When one W atom adsorbed on the Ir(111) slab with an applied equibiaxial tensile strain of 1.5% is calculated with r2SCAN+rVV10, the nearest-neighbor Ir distance at the saddle point of the minimum-barrier hop is 2.28 angstrom, the saddle-point height over the outermost atom of the clean surface, lowest-energy hopping path is 1.65 angstrom, the Bader charge at the saddle point for the most favorable hop is 0.85 e and the magnitude of the Hirshfeld atomic spin population N↑ − N↓ of the adatom at the easiest hop's saddle point is 0.00 Bohr magnetons.